DFT results

Task: estimate the harmonic transition-state theory on RPBE//rev-vdW-DF2 result for Mo(111): cyclo[CH$_2$CH$_2$CH$_2$CH$_2$CH]* → cyclo[CH$_2$CH$_2$CH$_2$CHCH]* + H*.
Answer: log10 of the forward rate constant in s⁻¹ (200 °C) 10.5, log10 of the forward rate constant in s⁻¹ (300 °C) 11.0, log10 of the forward rate constant in s⁻¹ (400 °C) 11.3 and log10 of the backward rate constant in s⁻¹ (300 °C, per site at unit coverages) 7.0

Q: What does DD-RSH-CAM give for interstitial Si in ZnTe (space group F-43m) (remark: the guest may have taken a host atom's site)?
A: The distance from the Si atom to its nearest neighbour, Zn (charge -2) is 2.31 Å.

Task: estimate the r2SCAN + Landauer transport result for Mn at the (11-22)[1-100] symmetric tilt grain boundary in hcp Ru (substituting for Ru, 4.23 solute atoms per nm²) (remark: this method missed its lab check on pure metals' clean boundaries; the functionals differ widely on the added resistance; what a magnetic solute adds depends strongly on the functional; may not be converged).
Answer: specific resistance added to the clean boundary's 0.189 fΩ m², specific resistance 0.581 fΩ m², mean electron reflection probability 49.4 % and Landauer conductance per area 0.8501 ×10¹⁵ S/m²

Q: What does DFT (LDA) give for wurtzite-structure GaN containing 25 at.% magnesium and 8.33 at.% tungsten relative to total cations (stress-free, one quasi-random Ga32Mg12W4N48 cell) (remark: not checked against measurements; the gap is narrow, which makes responses unsure)?
A: The longitudinal sound speed along c at open circuit is 6.99 km/s.

Q: What does r2SCAN molecular dynamics give for one impact of a neutral 25 eV Ar atom on Si$_{0.5}$Ge$_{0.5}$(100)-(2×1):Cl surface with one Cl bonded to each dimer atom (incident along the normal, on a line that passes 0.53 Å from Cl 2.0 Å above the top and 1.22 Å from Ge at the top, slab at 0 K, depths below the host's highest atom, negative above it) (remark: one trajectory, not a mean)?
A: The distance from the projectile to its nearest atom (at 43.2 fs) is 2.41 Å, the distance from the projectile to its nearest atom (at 55.9 fs) is 2.36 Å, the distance from the projectile to its nearest atom (at 87.9 fs) is 2.78 Å, the distance from the projectile to its nearest atom (at 118.9 fs) is 3.18 Å, the distance from the projectile to its nearest atom (at 133.9 fs) is 3.28 Å and the distance from the projectile to its nearest atom (at 163.9 fs) is 3.80 Å.

Q: What does r2SCAN+rVV10 give for hydroxylated rutile SnO2(110), with 4.7 terminal OH and 4.7 bridging OH per nm² (1.29 nm² cell) (remark: sensitive to the slab's thickness)?
A: The highest occupied level of the slab's upper half (relative to vacuum) is -7.49 eV and the lowest unoccupied level of the slab's upper half (relative to vacuum) is -5.21 eV.

Task: estimate the PBE0-D3(BJ)//ωB97X-D3(BJ) result for gaseous Nb(NMe2)5 (name: pentakis(dimethylamido)niobium) (remark: not checked against measurements).
Answer: vertical ionization energy 6.67 eV, adiabatic ionization energy 5.96 eV, adiabatic electron affinity 0.35 eV and anion vertical detachment energy 0.78 eV

Q: What does PBEsol on r2SCAN+rVV10 geometries give for a free-standing (001) slab of polar orthorhombic (Pca21) HfO$_2$ with 6 cation layers (polar axis c, 1×2 cell, with 2 × (OH⁻ added on the positive face and H⁺ added on the negative face), doped with 1 Ba for Hf and 1 O vacancy per 52 Å² cell, dopants in the outermost cation layer at the polarization's negative face) (remark: not checked against measurements)?
A: The solution energy (taking up rock-salt BaO and giving off monoclinic HfO2) is -2.177 eV per Ba.

Task: estimate the B3LYP-D4/C-PCM result for the first transition state in the aqueous oxidation of the Ge-Si bond of GeH(GeH3)(SiH3)-SiH3 (a cluster model of SiGe) by HO2⁻ (3 further explicit waters, etchant at 1 mol/L, multistep oxidation; at this point: Si-O forms).
Answer: Ge-Si distance (bond to the leaving group) 2.384 Å and magnitude of the imaginary frequency 47 cm-1

Q: What does PBEsol on r2SCAN geometries give for 1/3[$\bar{1}$2$\bar{1}$0](10$\bar{1}$0) slip in GaN (space group P6$_3$mc) (between atomic planes 1.84 Å apart) (remark: not checked against measurements)?
A: The unstable stacking fault energy (relaxed only along the normal) is 2369 mJ/m².

Task: estimate the DFT-r2SCAN result for polar orthorhombic (Pca21) Hf0.5Zr0.5O2 with Ca on 3.12% of the cation sites and compensating vacancies on 1.56% of the O sites ((111) film at -2% biaxial strain, one quasi-random Zr16Hf15CaO63 cell) (remark: not checked against measurements).
Answer: mean static permittivity (at fixed strain) 22.9, static permittivity normal to the film (at fixed strain) 24.6, mean optical permittivity 4.82, static permittivity along the long axis a (at fixed strain) 19.5, static permittivity along b (at fixed strain) 23.7 and static permittivity along the polar axis c (at fixed strain) 25.4

Task: estimate the rev-vdW-DF2 result for the reaction CH2NH* → CHNH* + H* on N-terminated ε-TaN(10-11) (remark: this method missed its lab check).
Answer: activation barrier from the adsorbed reactant 0.56 eV and energy of the transition state relative to the gas-phase reactant -2.78 eV

Q: What does DFT-HSE06 give for As$_{\mathrm{O}}$ in m-ZrO$_2$ (charge +2, spin 1/2, on the O site with 3 Zr at a mean 2.09 Å, about C1 symmetry, nucleus: O with 3 Zr at 2.04 to 2.15 Å, 2.67 Å from the atom with the most spin) (remark: this charge is never the stable one)?
A: The principal ¹⁷O hyperfine value (smallest in size) is -8.96 MHz, the principal ¹⁷O hyperfine value (middle in size) is -9.12 MHz, the principal ¹⁷O hyperfine value (largest in size) is -28.1 MHz and the core-polarization part of the isotropic ¹⁷O hyperfine coupling is 5.09 MHz.

Task: estimate the PBEsol on r2SCAN+rVV10 geometries result for a (111) superlattice of perovskite SrTiO3 and SrSnO3 (1 and 1 cation planes in turn, stress-free, space group P21/c, pseudocubic axes a ≤ b ≤ c) (remark: not checked against measurements).
Answer: mean Born effective charge of Sr along a 2.51 e, mean Born effective charge of Sr along b 2.56 e, mean Born effective charge of Sr along c 2.56 e, mean Born effective charge of Sn along a 5.06 e, mean Born effective charge of Sn along b 5.07 e and mean Born effective charge of Sn along c 5.07 e

Q: What does ωB97X-D3(BJ) give for gaseous TaH2Cl (name: chlorodihydridotantalum)?
A: The zero-point energy is 0.332 eV.

Q: What does scalar-relativistic r2SCAN give for an isolated O⁰–Os⁰ atom pair (lowest electronic state found, head-on collision, by centre-of-mass energy) (remark: not checked against measurements)?
A: The distance of closest approach (at 300 eV) is 0.679 Å, the distance of closest approach (at 1000 eV) is 0.4826 Å and the distance of closest approach (at 3000 eV) is 0.3279 Å.

Task: estimate the r2SCAN+rVV10 result for a (110)-oriented TiO$_2$/SiO$_2$ superlattice in the rutile structure (3 and 1 cation planes in turn, stress-free, space group Pmma) (remark: not checked against measurements; functionals give different space groups).
Answer: mean bond length of Ti 1.934 Å, shortest bond of Ti 1.910 Å, effective coordination number of Ti 6, largest displacement of Ti from its ideal site 0.10 Å, mean bond length of Si 1.820 Å and shortest bond of Si 1.756 Å

Q: What does B2GP-PLYP-D3(BJ)//ωB97X-D3(BJ) give for the gas-phase dissociative electron attachment e⁻ + SnMe(NH2) → SnMe + NH2⁻ (remark: not checked against measurements)?
A: The thermochemical threshold energy at 0 K is 2.59 eV.

Task: estimate the r2SCAN+rVV10 result for an isolated Si adatom on the clean (010) surface of NiSi (space group Pnma, shortest axis b) (remark: the thin slab distorts; the surface is metastable, as it has a lower form).
Answer: distance to the nearest Ni atom (at its lowest site) 2.31 Å, height above the clean surface's outermost atom (at its lowest site) 0.79 Å, Bader charge (at its lowest site) 0.20 e and magnitude of its Hirshfeld spin moment (at its lowest site) 0.00 μB

Q: What does ωB97X-D3(BJ) give for gaseous GeMeCl⁺ (doublet, cation of: chloro(methyl)germanium)?
A: The Hirshfeld charge on the Ge atom is 0.73 e, the Hirshfeld charge on the methyl ligand is 0.21 e, the Hirshfeld charge on the Cl atom is 0.06 e, the Hirshfeld spin population on the Ge atom is 0.58, the Hirshfeld spin population on the methyl ligand is 0.28 and the Hirshfeld spin population on the Cl atom is 0.14.

Q: What does DFT-r2SCAN give for an O atom (bonded to 1 In and 3 Zn; 3.97 Å from the defect) at interstitial H (charge -1; as H on metal; nearest metals Zn at 1.7 Å, Zn at 1.8 Å, Zn at 2.5 Å, Zn at 2.6 Å and Zn at 3.0 Å) in amorphous ternary oxide containing indium and zinc in a mole ratio of 1 to 3 (remark: such values missed their lab check; a learned potential made the glass; usually not the lowest form at this charge; includes a lasting rearrangement of the glass)?
A: The quadrupole coupling C_Q of ¹⁷O is -2.70 MHz and the field-gradient asymmetry η is 0.47.

Task: estimate the r2SCAN+rVV10 result for H2 adsorbed on a full inhibitor layer of 1,2,4-triazole (bound by triazole + NH2* → C2H2N3* + NH3; 3.4 per nm²) on a-Si$_3$N$_4$ slab terminated by NH$_2$ (4.3 nm⁻²) and NH (4.3 nm⁻²) (1.16 nm² cell) (remark: this method missed its lab check on layers' densities and losses; one patch of a glass that a learned potential made; the slab has a lower form).
Answer: molecular adsorption energy (negative if bound) -0.11 eV

Q: What does B2GP-PLYP-D3(BJ)//ωB97X-D3(BJ) give for the gas-phase dissociative electron attachment e⁻ + Se(NMe2)(OH) → Se(NMe2) + OH⁻ (remark: not checked against measurements)?
A: The thermochemical threshold energy at 0 K is 0.78 eV.

Task: estimate the DFT-r2SCAN result for an O atom (bonded to 4 In; 3.72 Å from the defect) at interstitial H (charge +1; as a hydroxyl; nearest metals Ga at 2.6 Å, In at 2.6 Å, In at 2.6 Å, In at 3.0 Å and Zn at 3.2 Å) in amorphous multicomponent oxide with In, Ga and Zn cations in a mole ratio of 3:1:1 (remark: not checked against measurements; a learned potential made the glass; without the cell's charged background, about 0.2 eV higher per unit of positive charge; with the core hole its sign may differ).
Answer: initial-state O 1s binding-energy shift (relative to its element's mean in the defect-free film) 0.14 eV and initial-state O 1s binding-energy shift (relative to the same atom without the defect) 0.11 eV